First-principles data

ordered AlSb0.75As0.25 (P-43m, #215), Co_Al, alloy with ordered site occupancies | DD-RSH-CAM | d_min(Co–As), q = 0 2.50 Å | displacement of Co from the lattice site in charge state 0 0.10 Å | d_min(Co–As), q = -1 2.50 Å | displacement of Co from the lattice site in charge state -1 0.05 Å